Computed values

Calculations on a two-dimensional (2D) nanosheet of NiClI with rSCAN (remark: doubtful) yield an E_vac − E_VBM of 5.22 eV. With GFN1-xTB (tight binding), we obtain for titanium(IV) oxide (P3121, trigonal) a relative energy (rutile phase = 0) of 120.1 meV per atom. With PET-OMAD-S (machine-learned potential), we obtain for Nb3VC3Si (P3m1, trigonal) an arithmetic mean of the Voigt and Reuss shear moduli of 126.3 GPa, an E_VRH of 319.5 GPa, a C11 of 363.4 GPa, a C12 of 136.0 GPa, a C13 of 175.8 GPa and a C33 of 341.5 GPa. Calculations on NbW3S7Se (Cm, monoclinic) (-2% uniaxial strain parallel to [100]) with PBE+D3(BJ) yield a V/N of 17.6 Å³/atom.